First-principles data

Crystal & Space group & System & Theory & Remark & Result \\
\hline
monoclinic WP2 & - & - & vdW-DF & - & N(E) within ~0.4 eV of E_F 0.329 states/eV per atom \\
ZrTi2Fe3 & P4/mmm, No. 123 & - & AM05 & doubtful & N(E) within ~0.4 eV of E_F 0.598 states/eV per atom \\
MnGa & R-3m & Cr substituting for Mn (site 1 of 3), 1 in 13 & r²SCAN & doubtful & N(E) within ~0.4 eV of E_F 0.541 states/eV per atom; spin polarization near the Fermi level -36.92 %; total magnetization of the cell 34.39 μB; maximum local spin moment 3.396 μB \\
PtIn5 & C2/m, No. 12 & Tl incorporated on the In sublattice (Tl_In) (site 3 of 4), 1/20 substitution & vdW-DF-C09 & doubtful & N(E) within ~0.4 eV of E_F 0.263 states/eV per atom \\
L10 CoPt & - & Ga incorporated on the Pt sublattice (Ga_Pt), 1/16 substitution & r2SCAN+rVV10 & - & N(E) within ~0.4 eV of E_F 0.801 states/eV per atom; spin polarization near the Fermi level -64.87 %; total magnetization of the cell 38.33 μB; maximum local spin moment 2.171 μB \\
Hf3PdNiSi3 & Amm2 & neutral Si-on-Pd antisite, 48-atom cell & HSE12 & - & N(E) within ~0.4 eV of E_F 0.268 states/eV per atom \\
Sc4Ru2ZnGa & R-3m, No. 166 & - & HSE12 & - & N(E) within ~0.4 eV of E_F 0.380 states/eV per atom \\
Pd5PtB4 & C2 & - & MS-B86bl & - & N(E) within ~0.4 eV of E_F 0.152 states/eV per atom; mixing enthalpy with respect to R-3c Pt3B2 and R-3c Pd3B2 -9.349 meV atom⁻¹ \\
ScPd2Zn3 & P6/mmm, No. 191 & Au incorporated on the Zn sublattice (Au_Zn), 1/18 substitution & BEEF-vdW & - & N(E) within ~0.4 eV of E_F 0.550 states/eV per atom \\
Zr3Ti3SiAs2 & P31m & Bi substituting for As, 1 in 6 & LDA & - & N(E) within ~0.4 eV of E_F 0.625 states/eV per atom \\
Pt3In & C2/m & neutral Pt vacancy (site 1 of 3), 32-atom cell & HSE06 & - & N(E) within ~0.4 eV of E_F 0.390 states/eV per atom \\
PtAgF6 & P-31c, No. 163 & O incorporated on the F sublattice (O_F), with 2.78% oxygen & HSE06 & - & N(E) within ~0.4 eV of E_F 0.307 states/eV per atom \\
ordered Hf0.25Ti0.75Au & Fmm2, No. 42 & - & HSE06 & - & N(E) within ~0.4 eV of E_F 0.482 states/eV per atom; spin polarization near the Fermi level -4.20 %; maximum local spin moment 1.232 μB; mixing enthalpy with respect to Pmma TiAu and Pmma HfAu -32.51 meV atom⁻¹ \\
2H-NbSe2 & - & Pt incorporated on the Nb sublattice (Pt_Nb), 1/8 substitution & HSE06+D3(BJ) & doubtful: the average over energy may be far from the value at the Fermi level itself, and can even change the other way & N(E) within ~0.4 eV of E_F 0.360 states/eV per atom \\
Mn2CoSb & F-43m, No. 216 & - & LDA & - & N(E) within ~0.4 eV of E_F 0.844 states/eV per atom; spin polarization near the Fermi level 63.29 %; maximum local spin moment 2.828 μB \\
hexagonal VB2 & - & Ru incorporated on the vanadium sublattice (Ru_V), 1/8 substitution & r²SCAN & - & N(E) within ~0.4 eV of E_F 0.426 states/eV per atom \\
Sc2NiIn8 & P4/mmm, No. 123 & neutral Sc vacancy (V_Sc), periodic cell with 33 atoms & HSE06 & - & N(E) within ~0.4 eV of E_F 0.336 states/eV per atom \\
TaRuPd2 & P4/mmm, No. 123 & Fe incorporated on the Ru sublattice (Fe_Ru), 1/8 substitution & GGA-PBEsol & - & N(E) within ~0.4 eV of E_F 0.631 states/eV per atom; spin polarization near the Fermi level -15.07 %; total magnetization of the cell 2.863 μB; maximum local spin moment 2.379 μB \\
L12 NbRu3 & Pm-3m & Sc substituting for Nb, 1 in 8 & r²SCAN & - & N(E) within ~0.4 eV of E_F 1.108 states/eV per atom \\
Hf2PtAl2 & P4/mbm, No. 127 & - & optB86b-vdW & - & N(E) within ~0.4 eV of E_F 0.418 states/eV per atom \\
TaW3N4 & P-6m2, No. 187 & S incorporated on the N sublattice (S_N) (next to 3 Ta and 3 W), 1/16 substitution & HSEsol & - & N(E) within ~0.4 eV of E_F 0.331 states/eV per atom \\
La2Rh3CuAl4 & P-4m2, No. 115 & Pt incorporated on the Cu sublattice (Pt_Cu), 1/4 substitution & rev-vdW-DF2 & - & N(E) within ~0.4 eV of E_F 0.716 states/eV per atom \\
Ta3Ti2VC6 & P-1, No. 2 & Hf incorporated on the Ta sublattice (Hf_Ta) (site 2 of 2), 1/6 substitution & GGA-PBEsol & - & N(E) within ~0.4 eV of E_F 0.344 states/eV per atom \\
Ge4Si11C & Pm, No. 6 & neutral Si vacancy (V_Si) (site 8 of 11), periodic cell with 32 atoms & GGA-PBEsol & - & N(E) within ~0.4 eV of E_F 0.183 states/eV per atom \\
La3ZnN & R-3c, No. 167 & - & r²SCAN & - & N(E) within ~0.4 eV of E_F 0.586 states/eV per atom \\
La2Y2Sb3Bi & I4/mmm, No. 139 & - & HSE06 & doubtful: the average over energy may be far from the value at the Fermi level itself, and can even change the other way & N(E) within ~0.4 eV of E_F 0.093 states/eV per atom \\
TiPt7 & C2/m, No. 12 & Nb incorporated on the Ti sublattice (Nb_Ti), 1/4 substitution & SOGGA11 & - & N(E) within ~0.4 eV of E_F 0.830 states/eV per atom \\
RuAg2Zn5 & Fmmm & neutral Ru vacancy, 32-atom cell & r²SCAN & - & N(E) within ~0.4 eV of E_F 0.328 states/eV per atom \\
AgCuZnGeTe4 & I-4, No. 82 & Au incorporated on the Ag sublattice (Au_Ag), 1/4 substitution & r²SCAN & - & N(E) within ~0.4 eV of E_F 0.149 states/eV per atom \\
VWN2 & P3m1, No. 156 & - & mBEEF & - & N(E) within ~0.4 eV of E_F 0.424 states/eV per atom \\
modified-fluorite RuO2 & - & Be incorporated on the Ru sublattice (Be_Ru), 1/8 substitution & r²SCAN & - & N(E) within ~0.4 eV of E_F 0.514 states/eV per atom \\
Pd2As & Cc & neutral Pd vacancy (next to 4 As and 8 Pd), 36-atom cell & GGA-PBEsol & - & N(E) within ~0.4 eV of E_F 0.373 states/eV per atom \\